DFT results

r²SCAN+rVV10 with HSE06 band edges predicts that the interface between Ga (010) and LiAlO₂ (100) (γ-LiAlO2 type) has an electron injection barrier of 2.76 eV. r²SCAN with HSE06 band edges predicts that Mo5Si3 on Si(111), with segregated Hf (remark: this method failed its lab check) has an electron injection barrier of 0.42 eV and a hole injection barrier of 0.70 eV. r²SCAN with HSE06 band edges predicts that RuZn3 on β-Ga2O3(100) (remark: this method failed its lab check) has an electron injection barrier of 0.43 eV and a hole injection barrier of 3.75 eV. r²SCAN+rVV10 with HSE06 band edges gives the interface between Ba (110) and AlN (10−10) (wurtzite type) an electron injection barrier of 2.44 eV. r²SCAN with HSE06 band edges predicts that CoSi2 on O-terminated diamond(111) (remark: this method failed its lab check) has an electron injection barrier of 2.55 eV and a hole injection barrier of 2.75 eV. r²SCAN with HSE06 band edges gives the ZrPt₃/AlGaN₂ (000-1) metal-semiconductor junction (remark: this method failed its lab check) an electron injection barrier of 2.41 eV and a hole injection barrier of 1.77 eV. r²SCAN with HSE06 band edges predicts that the YS/SiGe (110) metal-semiconductor junction (remark: this method failed its lab check) has an electron injection barrier of 0.92 eV and a hole injection barrier of 0.11 eV. r²SCAN+rVV10 with HSE06 band edges predicts that Ta₂O₅ (100) [C2/c] contacted by Cu₂SnTe₃ (121) [Imm2] (remark: this method failed a lab check: a barrier's change between two metals on one substrate) has an electron injection barrier of 0.29 eV and a hole injection barrier of 4.40 eV. r²SCAN+rVV10 with HSE06 band edges gives the interface between Cu (111) and WO₃ (−101) (monoclinic tungsten trioxide type) an electron injection barrier of 0.02 eV. r²SCAN+rVV10 with HSE06 band edges gives SiC (110) [F-43m] contacted by SrRuO₃ (100) [Pnma] (remark: this method failed a lab check: a barrier's change between two metals on one substrate) an electron injection barrier of 1.00 eV and a hole injection barrier of 1.22 eV. r²SCAN with HSE06 band edges predicts that the Al/InAlP₂ (001) metal-semiconductor junction (remark: this method failed a lab check: a barrier's change between two contacts on one III–V crystal; this method failed a lab check: a barrier's change between two nitrides or other such compounds on Si or Ge) has an electron injection barrier of 1.09 eV and a hole injection barrier of 1.14 eV. r²SCAN with HSE06 band edges predicts that Co on Si(001) has an electron injection barrier of 0.50 eV and a hole injection barrier of 0.62 eV. When Co on Si is measured, the Schottky barrier for electrons is 0.81 eV (300 K, n-type; average where reported values spread). r²SCAN+rVV10 with HSE06 band edges gives ZrO₂ (001) [P4₂/nmc] contacted by LuMg (100) [Pm-3m] (remark: this method failed a lab check: a barrier's change between two metals on one substrate) an electron injection barrier of 0.86 eV and a hole injection barrier of 4.83 eV. r²SCAN+rVV10 with HSE06 band edges gives Ga₂O₃ (0001) [R-3c] contacted by YAg (111) [Pm-3m] (remark: this method failed a lab check: a barrier's change between two metals on one substrate) an electron injection barrier of 0.45 eV and a hole injection barrier of 4.18 eV. r²SCAN with HSE06 band edges gives Nb6C5 on β-Ga2O3(100) (remark: this method failed its lab check) an electron injection barrier of 0.20 eV and a hole injection barrier of 3.99 eV. r²SCAN with hybrid band edges gives an In₂Ti₂O₇ gate dielectric on GaN (remark: a learned potential made the glass; this method failed a lab check: barrier for electrons) a ΔEc (In₂Ti₂O₇ relative to GaN) of 0.222 eV. r²SCAN with HSE06 band edges predicts that ZrBi on SiGe(110) (remark: this method failed its lab check) has an electron injection barrier of 0.37 eV and a hole injection barrier of 0.67 eV. r²SCAN with HSE06 band edges gives the TaSi₂/c-BN (110) metal-semiconductor junction (remark: this method failed its lab check) an electron injection barrier of 2.61 eV and a hole injection barrier of 3.17 eV. r²SCAN with HSE06 band edges predicts that the NbRh/AlGaN₂ (0001) metal-semiconductor junction (remark: this method failed its lab check) has an electron injection barrier of 1.30 eV and a hole injection barrier of 2.88 eV. r²SCAN+rVV10 with HSE06 band edges predicts that LiCoO₂ (10-14) [R-3m] contacted by Pd₇Se₂ (001) [P2₁/c] (remark: this method failed a lab check: a barrier's change between two metals on one substrate) has an electron injection barrier of 2.02 eV and a hole injection barrier of 2.23 eV. r²SCAN with HSE06 band edges gives Zr5Si3 on Si(110), with segregated Pt (remark: this method failed its lab check) an electron injection barrier of 0.67 eV and a hole injection barrier of 0.45 eV. r²SCAN with HSE06 band edges predicts that the Be₄B/SiGe (110) metal-semiconductor junction (remark: this method failed its lab check) has an electron injection barrier of 0.22 eV and a hole injection barrier of 0.81 eV. r²SCAN+rVV10 with HSE06 band edges predicts that Mg₃BN₃ (10-12) [P6₃/mmc] contacted by Pb (100) [Fm-3m] (remark: this method failed a lab check: a barrier's change between two metals on one substrate) has an electron injection barrier of 0.78 eV and a hole injection barrier of 1.80 eV. r²SCAN with HSE06 band edges predicts that the α-FeSi₂/ZnSe (001) metal-semiconductor junction (remark: this method failed a lab check: a barrier's change between two contacts on one III–V crystal; this method failed a lab check: a barrier's change between two nitrides or other such compounds on Si or Ge) has an electron injection barrier of 1.74 eV and a hole injection barrier of 0.55 eV. r²SCAN with hybrid band edges gives an Al₀.₆Zr₀.₄O₁.₇ gate dielectric on 4H-SiC (remark: a learned potential made the glass; this method failed a lab check: barrier for electrons) a ΔEc (Al₀.₆Zr₀.₄O₁.₇ relative to 4H-SiC) of 1.16 eV. r²SCAN with HSE06 band edges gives the ErAu₂/AlGaN₂ (0001) metal-semiconductor junction (remark: this method failed its lab check; 4f levels left out) an electron injection barrier of 1.83 eV and a hole injection barrier of 2.36 eV. r²SCAN+rVV10 with HSE06 band edges predicts that 4H SiC (10-10) contacted by CuSe₂ (001) [Pnnm] (remark: this method failed a lab check: a barrier's change between two metals on one substrate) has an electron injection barrier of 1.94 eV and a hole injection barrier of 1.20 eV. r²SCAN+rVV10 with HSE06 band edges gives BN (0001) [P6₃/mmc] contacted by W₅Si₃ (110) [I4/mcm] (remark: this method failed a lab check: a barrier's change between two metals on one substrate) an electron injection barrier of 2.98 eV and a hole injection barrier of 2.54 eV. r²SCAN+rVV10 with HSE06 band edges predicts that Ca₄As₂O (001) [I4/mmm] contacted by TaN (100) [Fm-3m] (remark: this method failed a lab check: a barrier's change between two metals on one substrate) has an electron injection barrier of 0.30 eV and a hole injection barrier of 1.56 eV. r²SCAN with HSE06 band edges gives the ErH₂/InAlAs₂ (001) metal-semiconductor junction (remark: this method failed its lab check; 4f levels left out) an electron injection barrier of 0.47 eV and a hole injection barrier of 0.89 eV. r²SCAN gives substitutional N at the Al(001)/Ge(001) interface, on the Ge site (2D concentration of 1.55×10¹⁴ atoms per cm²) (remark: another sort of site lies lower; an idealized interface; this method failed its lab check) an n-type Schottky barrier height of 0.19 eV and a p-type Schottky barrier height of 0.16 eV. r²SCAN+rVV10 with HSE06 band edges gives BaS (100) [Fm-3m] contacted by CuAl₂ (101) [I4/mcm] (remark: this method failed a lab check: a barrier's change between two metals on one substrate) an electron injection barrier of 0.36 eV and a hole injection barrier of 2.71 eV.